{"compound": "Mg4Hg4SeSTe6", "space_group": "Cm", "method": "HSE", "remark": "doubtful: it includes the strain energy of another functional's geometry", "mixing energy relative to Mg2Hg2STe3 and Mg2Hg2SeTe3 in the P3m1 structure [meV/atom]": -0.097}